DFT results

SrAuAs in P-6m2, (11-20) surface, 6.7 Å film / WC / workfunction 3.55 eV
LuScMn4C4 in F222 / DFT-PBEsol / ΔE_f -0.41 eV atom⁻¹
monoclinic SnPb₃TeSSe₂ in C2/m / DFT-PBEsol (remark: doubtful: the cell and its end members may not have kept one structure) / formation energy referenced to the R3̄m phases of Pb₃SnS₂Se₂ and Pb₃SnTe₂Se₂ 24.05 meV per atom
Ga4GeSb2Te in I-42m, In substituting for Ga, 1 in 16 / DFT-PBEsol / ΔE_sub 0.20 eV